Computed values

1. C_i near SiO$_2$ on polar-face 4H-SiC (model 3), 0.9 Å into the amorphous SiO2 from interface 1, the Si face, (0001), of 4H-SiC against SiO2, bonded to 1 C + 1 H at charge +2, bonded to 1 C + 1 H + 1 Si at charge -2: TASK (remark: one site in one model; the defect moves or rebonds away from this site; the same calculation in HSE06 missed its lab check) +2/+1 CTL referenced to the 4H-SiC VBM 0.03 eV, +1/0 CTL referenced to the 4H-SiC VBM 0.34 eV